Calculations on Ni2Pd3 (P-1) (element: Ni) with DFT-r2SCAN yield a mean screening shift of Ni 2p3/2 of -1.23 eV. Calculations on Co3Ni2 (R-3m) with DFT-r2SCAN yield a mean screening shift of Ni 2p3/2 of -0.69 eV.